DFT results

Cu2Al3 (P-3m1), free-standing 1.06 nm diameter [2-1-10] nanowire, wire stoichiometry Al15Cu10, 25 atoms in the 1D unit cell, temperature 300 K, axial current flow / PBEsol on rescaled r2SCAN geometries (remark: not checked against measurements; run without spin, though it may be magnetic) / ballistic conductance (Fermi level shifted by -0.2 eV): 7.38 G₀ / ballistic conductance (Fermi level shifted by -0.1 eV): 7.62 G₀ / ballistic conductance (Fermi level shifted by +0.1 eV): 8.13 G₀ / ballistic conductance (Fermi level shifted by +0.2 eV): 7.74 G₀
monoclinic ZrO2 (P21/c), Mg on Zr's site next to Y on Zr's site, charge -1, atom: O with 1 O at 1.49 Å, 1 Mg at 2.07 Å, 1 Zr at 2.23 Å and 1 Y at 2.86 Å, 2.1 Å from the defect / HSE06 ΔSCF on r2SCAN geometries (remark: such values missed their lab check) / core-level O 1s binding-energy shift (relative to the same site in the perfect crystal): 2.21 eV / core-level O 1s binding-energy shift (relative to the mean over O's sites in the perfect crystal): 1.96 eV
Ga-Zn-O in the amorphous phase (Ga:Zn at. ratio 1:1), Ga atom (bonded to 3 O and 1 H; to 4 O without the defect; 1.71 Å from the defect) at an O vacancy holding two H (charge +2; as one H on metal and a hydroxyl; the missing O was bonded to 2 Ga and 1 Zn; nearest metals Ga at 1.7 Å, Ga at 1.9 Å, Zn at 2.3 Å, Zn at 2.7 Å and Ga at 3.4 Å) / r²SCAN (remark: not checked against measurements; a learned potential made the glass; without the cell's charged background, about 0.2 eV higher per unit of positive charge; with the core hole its sign may differ) / initial-state Ga 1s binding-energy shift (relative to its element's mean in the defect-free film): 0.43 eV / initial-state Ga 1s binding-energy shift (relative to the same atom without the defect): 0.61 eV
intermediate in the gas-phase protonolysis reaction Nb(OH)3Cl2 + H2O → Nb(OH)4Cl + HCl, singlet PES, new Nb–O bond alongside the initial H–O bond, without any other reacting bonds / ωB97X-D3(BJ) / entropy at 298 K and 1 bar relative to the separated reactants: -149.9 J/(mol K) / total Hirshfeld charge on the first reactant's atoms: -0.10 e